Sn_Ga with an additional H near the a-SiO$_{2}$/a-InGaZnO$_{4}$ interface, model 2, 2.5 Å deep in a-InGaZnO$_{4}$, measured from interface 1
functional: r²SCAN
remark: one site in one model; includes a wider rearrangement of the stack; not checked against measurements
reaction energy of passivation with H$_{2}$ as the atomic reservoir, E$_{F}$ at midgap of amorphous InGaZnO$_{4}$ (negative if exothermic): -1.07 eV

adlayer of COD on Rh(111), 1.01 nm² cell, cod: 1,5-cyclooctadiene
functional: rev-vdW-DF2
φ (coverage 1.0 nm⁻²): 4.00 eV
Bader net charge per adsorbed species (mean) at 1.0/nm²: -0.07 e
φ (coverage 2.0 nm⁻²): 3.94 eV
Bader net charge per adsorbed species (mean) at 2.0/nm²: -0.15 e
φ (coverage 3.0 nm⁻²): 3.94 eV
Bader net charge per adsorbed species (mean) at 3.0/nm²: -0.19 e

bixbyite In2O3 [Ia-3], C on O's site, charge +2, C1 symmetry, local vibrational mode: the 2nd highest of 3, mainly a stretch of O-C
functional: PBEsol at r2SCAN's lattice
remark: its lab check passed, but had no case like this
harmonic wavenumber: 1276 1/cm

In-Ga-Zn oxide (amorphous, 2:1:1 metal atomic ratio), Zn atom (bonded to 4 O at 1.88 to 1.98 Å), quenched structure 7, no defects
functional: HSE06 on r2SCAN geometries
remark: such values missed their lab check; a learned potential made the glass
⁶⁷Zn quadrupole coupling C_Q (eQV_zz/h): 13.4 MHz

reaction Hacac* → acac* + H* on Si-terminated CoSi2(111), Hacac: acetylacetone (enol), acac: acetylacetonate
functional: harmonic transition-state theory on RPBE//rev-vdW-DF2
remark: the reactant is unbound in this method, so this means little
log10(k$_{f}$/s⁻¹) at 200 °C: 13.0
log10(k$_{f}$/s⁻¹) at 300 °C: 13.1
log10(k$_{f}$/s⁻¹) at 400 °C: 13.1

extra Rb atom in organosilicate glass (SiCOH) with CH$_{2}$ as a quarter of its bridges, E$_{F}$ halfway between the valence and conduction band edges
functional: DD-PBE0 on r2SCAN geometries
remark: not checked against measurements; the glass is a bond-switching model
most stable charge state: 1 e

monoclinic HfO2 [P21/c], vacancy of Hf, net spin 1 μB at charge -1 and 0 μB at charge -2, in a metastable form at charge -1
functional: DD-r2SCAN
remark: one charge is never the lowest (negative U); such values missed their lab check
vertical emission energy for radiative capture of an electron by the defect in charge state -1: 2.46 eV
E$_{abs}$ for electron photoemission to the conduction band from q = -2 (vertical): 5.75 eV

In-Ga-Zn oxide (amorphous, 5:1:3 metal atomic ratio), Ga atom (bonded to 4 O at 1.82 to 1.90 Å), quenched structure 2, no defects
functional: HSE06 on r2SCAN geometries
remark: such values missed their lab check; a learned potential made the glass
quadrupole interaction constant C_Q of the ⁷¹Ga nucleus: 17.3 MHz

In-Ga-Zn oxide (amorphous, 1:1:4 metal atomic ratio), O atom (bonded to 4 Zn; 2.69 Å from the defect) at interstitial H (charge -1; as H on metal; nearest metals Zn at 1.7 Å, Zn at 1.7 Å, In at 2.8 Å, Ga at 3.0 Å and Zn at 3.4 Å)
functional: r²SCAN
remark: not checked against measurements; a learned potential made the glass; usually not the lowest form at this charge; without the cell's charged background, about 0.2 eV higher per unit of positive charge; with the core hole its sign may differ
ΔE$_{B}$(O 1s, initial state) with respect to the pristine-film O average: -0.48 eV
O 1s BE shift (initial state only, same atom, defective minus pristine): -0.12 eV

cuprite (Cu$_{2}$O), V$_{\mathrm{O}}$, lowest-energy structure taken separately for each charge
functional: r²SCAN
remark: not checked against measurements
elastic dipole P at charge 0, with P$_{ij}$ = P δ$_{ij}$ (positive for expansion of the host): -15.5 eV

InGaZnO$_{4}$ with an amorphous structure, O atom (neighbours Ga at 1.88 Å (which has 4 O), Zn at 1.99 Å (4 O), Zn at 2.11 Å (4 O), In at 2.26 Å (5 O); 1.75 Å from the defect) at an O vacancy (charge +2; the missing O was bonded to 1 In and 2 Zn; nearest metals In at 2.2 Å, Zn at 2.4 Å, Zn at 2.5 Å, Ga at 2.7 Å and Ga at 2.8 Å), broadened by 1 eV, energy scale aligned to the experimental peak of ZnO
functional: r2SCAN with half a core hole
remark: such values missed their lab check; a learned potential made the glass
O K-edge onset energy (σ = 0.25 Mb): 532.12 eV
O K-edge XAS centroid (528–548 eV): 538.78 eV
O K-edge XAS peak position (1st of 3 peaks): 534.4 eV
O K-edge photoabsorption peak location (no. 2 of 3): 540.2 eV
O K-edge absorption peak energy (3rd of 3 peaks): 544.2 eV

amorphous SiCN:H dielectric whose H atomic fraction is 39% (represented by Si$_{36}$N$_{22}$C$_{28}$H$_{54}$), reaction Si-C + CH3OH → Si-OCH3 + H-C of one molecule with one Si-C bond, at one 1.89 Å bond picked for a low product, with the attacked Si bonded to 1 H, 1 N and 2 C, and the leaving C to 1 H and 3 Si at angles of 90°, 110° and 146° to the bond, before the molecule comes
functional: r2SCAN+rVV10
remark: the glass is a bond-switching model
q$_{Bader}$(attacked Si): 2.83 e
Bader charge of the leaving carbon: -2.11 e

conversion of surface-bound cyclo[C(CH$_{2}$)CHCHCHCH] to cyclo[C(CH)CHCHCHCH] by O adatoms, with OH* as co-product, on Ir(111)
functional: rev-vdW-DF2
remark: this method missed its lab check
barrier height from the separately adsorbed reactants: 1.56 eV

amorphous SiO$_{2}$ surface with an OH density of 4.1 nm⁻², reaction [C2H3O2]* + MoO2Br2 → Br* + [C2H3O2]MoO2Br at a full inhibitor layer of acetic acid (bound by AcOH + OH* → C2H3O2* + H2O; 3.4 per nm²), surface cell area 1.45 nm²
functional: r2SCAN+rVV10
remark: not checked against measurements; one patch of a glass that a learned potential made; the by-product is still bonded; the slab has a lower form
energy change on going from the separated reactants to an intermediate that retains the by-product: 0.51 eV

aqueous cleavage of the In-O bond of In(OH)2(H2O)-OGa(OH)2(H2O) (a cluster model of an oxide of In, Ga, Zn or Sn, such as IGZO or ITO) by HF2⁻, with 3 extra explicit water molecules and 1 M etchant, route where the new group first attaches to the metal
functional: LC-ωPBE-D3(BJ)/SMD//B3LYP-D4
remark: this method missed its lab check; includes the metal's uptake of water; the metal may hold too few waters; forms with a further bridge, which can be much lower, were left out
G(reactant complex) − G(separated reactants) at 25 °C: -50.5 kJ/mol
relative Gibbs free energy of TS1 (In-F bond making, In-O bond breaking, 25 °C, separated reactants = 0): -16.8 kJ/mol
relative Gibbs energy of intermediate 1 (bond intact, new group other than H2O on the metal center, 25 °C, separated reactants = 0): -63.7 kJ/mol
Gibbs energy at 25 °C of the second transition state, where the indium–fluorine bond forms, referenced to infinitely separated reactants: -30.5 kJ/mol
G$_{rel}$ of intermediate 2 after coordination of a new non-water ligand to the metal and before bond cleavage (25 °C, reference: separated reactants): -70.9 kJ/mol
relative Gibbs energy of TS3 (In-O scission, 25 °C, separated reactants = 0): -29.0 kJ/mol

GeSi$_{3}$ [P$\bar{4}$m2], Re$_{\mathrm{Si}}$, chemically ordered alloy, 1c position with a first shell of 4 Si at a mean radius of 2.36 Å
functional: G₀W₀@r2SCAN + r2SCAN relaxation energies
remark: spin-orbit coupling matters here, and is left out; less sure for a partly filled d or f shell; not converged with the cell's size; not checked against measurements
E(0/-) - E$_{VBM}$: 0.39 eV

CoSi [P2$_{1}$3], freestanding 0.66 nm thick membrane with (100) surface orientation, made, film of 12 atomic layers, two mixed Co/Si surfaces cut 0.87 Å above the underlying Co/Si layer, top surface covered with an ordered nitrogen adlayer of 5.2 atoms nm⁻²
functional: PBEsol on rescaled r2SCAN geometries
remark: not checked against measurements
adsorption energy per N atom relative to ½ N$_{2}$ (negative = bound, no ZPE): 0.04 eV

atomic N adsorbed on a free monolayer of MoS2, with one top S in 16 missing, coverage 0.72 per nm²
functional: HSE06-D3//r2SCAN+rVV10
remark: not checked against measurements
energy of adsorption, negative when adsorption is favorable: -5.86 eV
adsorption energy relative to ½ N$_{2}$: -0.95 eV

pristine α-Al$_{2}$O$_{3}$(0001), intact adsorbed AlMe2(OiPr), surface concentration Γ = 0.73 nm⁻²
functional: r2SCAN on r2SCAN+rVV10 geometries
remark: at best metastable, as a reacted form is lower
adsorbate-induced vacuum level shift relative to the adsorbate-free surface: -0.60 eV

amorphous Ga-Zn-O with Ga:Zn = 1:5, O atom (bonded to 4 Zn at 1.94 to 2.21 Å), quenched structure 2, no defects
functional: LAK on r2SCAN geometries
remark: such values missed their lab check; a learned potential made the glass
¹⁷O quadrupolar coupling constant C_Q: 2.29 MHz

zinc-blende-type AlN alloyed with Li and V at cation fractions of 4.17% and 4.17%, respectively, σ = 0, single SQS configuration, Al$_{44}$Li$_{2}$V$_{2}$N$_{48}$
functional: LDA
remark: not checked against measurements
lattice parameter a: 4.352 Å

gaseous SiHClBrI, name: bromochloroiodosilane
functional: ωB97M-V//ωB97X-D3(BJ)
Si-centred 3p character of the orbital holding the additional electron in the structurally relaxed anion: 26 %
I-centred 5p character of the orbital holding the additional electron in the structurally relaxed anion: 24 %
Si-centred 3s character of the orbital holding the additional electron in the structurally relaxed anion: 23 %
Br-centred 4p character of the orbital holding the additional electron in the structurally relaxed anion: 16 %
Cl-centred 3p character of the orbital holding the additional electron in the structurally relaxed anion: 5 %
root-mean-square orbital radius r$_{rms}$ of the excess electron (relaxed anion): 2.4 Å

CaPdSn [Pnma], geometry optimized at the r²SCAN level, axis convention b < a < c
functional: r2SCAN+SOC
⟨v$_{F}$⟩: 6.05 ×10⁵ m/s

vacancy on an O site in an Mo(110)/a-Al$_{2}$O$_{3}$/Mo(110) stack enriched by 6.2 O atoms per square nanometre, 1.2 Å from the outermost electrode layer at interface 1, site with 1 Al + 3 Mo nearest neighbours, areal density 8.9×10¹³ cm⁻²
functional: HSE
remark: one site in one model; only its sign was checked against measurements
electron barrier shift (positive for an increase in effective work function): -0.03 eV

InF$_{3}$ (01$\bar{1}$2) surface, reaction In(Me2amd)2* + F* + H(Me2amd)(g) → In(Me2amd)3* + HF(g) (Me2amd = N,N'-dimethylacetamidinate) at a top In atom (originally bonded to 6 F), 1.17 nm² supercell
functional: rev-vdW-DF2//r2SCAN+rVV10
remark: not checked against measurements; a state may be metastable; crowded by its periodic images
ligand uptake energy (negative = exothermic): 0.28 eV

the aqueous oxidation of the Si-H bond of Si(OH)F2-H by H2O2, 3 further explicit waters, etchant at 1 mol/L, multistep oxidation
functional: ωB97M-V/SMD//B3LYP-D4
remark: this method missed its lab check; the change with temperature is unreliable
Gibbs free energy barrier at 80 °C (largest rise from the reactants or any preceding minimum): 105.5 kJ/mol
decadic logarithm of the Eyring–Polanyi rate per bond in s⁻¹ at 80 °C with etchant at 1 mol dm⁻³: -2.7

gas-phase reaction Cu(nacnac)(thf) → Cu(nacnac) + THF, nacnac: N,N'-dimethyl-2,4-pentanediiminato, thf: tetrahydrofuran
functional: ωB97M-V//PBE0-D3(BJ)
remark: this method missed its lab check
bond dissociation enthalpy at 298 K: 46.9 kJ/mol
Gibbs free energy change of the reaction at 298 K and 1 bar: 1 kJ/mol
Gibbs free energy change of the reaction at 500 K and 1 bar: -34 kJ/mol
Gibbs free energy change of the reaction at 700 K and 1 bar: -68 kJ/mol

gaseous InH2, name: indium dihydride
functional: CCSD(T)//ωB97X-D3(BJ)
remark: not checked against measurements
VIE: 7.56 eV
ionization energy (adiabatic): 6.68 eV
EA_vert: 0.98 eV
EA_ad: 1.41 eV
anion VDE: 1.71 eV

the intermediate in the aqueous oxidation of the Si-H bond of Si(OH)2F-H by H2O2, 3 further explicit waters, etchant at 1 mol/L, multistep oxidation; at this point: adduct
functional: B3LYP-D4/C-PCM
Si–H(leaving group) distance: 1.481 Å

Pca2_1 ZrO$_{2}$ (001) slab in vacuum (3 cation layers), polar axis: c, cell area: 27 Å², adsorbed H$_{2}$O: 2 per face, H⁺ moved from positive to negative face: 1
functional: r2SCAN+rVV10
remark: not checked against measurements
interplanar spacing of cation planes 1 and 2, indexed from the surface the polarization points toward: 2.545 Å
interplanar spacing of cation planes 2 and 3, indexed from the surface the polarization points toward: 2.523 Å

Al-doped rutile TiO$_{2}$ with 1 Al replacing Ti and 1 interstitial H per 8 formula units, most stable structure found, P1 symmetry, (110) film epitaxially constrained to IrO$_{2}$, axes referred to ideal rutile with a ≤ b
functional: PBEsol on r2SCAN+rVV10 geometries
remark: not checked against measurements
site-averaged aa component of the Al Born effective charge tensor: 3.66 e
mean aluminum dynamical effective charge along the b axis: 3.58 e
mean cc component of the Born effective charge tensor of Al: 3.82 e
site-averaged aa component of the Ti Born effective charge tensor: 5.82 e
mean titanium dynamical effective charge along the b axis: 5.95 e
mean cc component of the Born effective charge tensor of Ti: 6.15 e

Si(100)-(2×1) surface with two H per dimer (one on each atom) versus an amorphous SiO$_{2}$ surface with 4.1 OH sites per nm², initial uptake of (1,3-cyclohexadiene)(p-cymene)ruthenium with no inhibitor, P$_{prec}$ = 10 Pa
functional: transition-state theory on optB88-vdW//r2SCAN+rVV10 (no better than guessing on published processes)
remark: r2SCAN+rVV10 missed its lab check on sticking probabilities; first steps on ideal surfaces, not a film's selectivity; one patch of a glass that a learned potential made; the limits are for a further step that takes 1 s or no time; the slab has a lower form; this approach missed its lab check on selectivity; uptake on H-terminated Si is rough; uptake on SiO2 may be too low
lower-limit uptake-rate ratio of hydrogen-passivated silicon to SiO$_{2}$ at 150 °C (log10 scale): -10.3
lower-limit uptake-rate ratio of hydrogen-passivated silicon to SiO$_{2}$ at 250 °C (log10 scale): -9.5
lower-limit uptake-rate ratio of hydrogen-passivated silicon to SiO$_{2}$ at 350 °C (log10 scale): -8.4
high end of the range of log10(rate of uptake on Si with H termination / rate on SiO$_{2}$) at 150 °C: -3.0
high end of the range of log10(rate of uptake on Si with H termination / rate on SiO$_{2}$) at 250 °C: 0.4
high end of the range of log10(rate of uptake on Si with H termination / rate on SiO$_{2}$) at 350 °C: 2.2